First-principles data

MnCo$_2$Pd (space group P3m1) by PET-OMat-S (machine-learned potential) → modulus of rigidity (Hill average) 47.95 GPa, polycrystalline Young's modulus (Hill) 124.4 GPa, C$_{11}$ 145.1 GPa, C$_{12}$ 38.79 GPa, C$_{13}$ 87.34 GPa, C$_{33}$ 295.6 GPa
YBiO4 (space group I41/amd) by mBJ → electron band mass 0.41 m0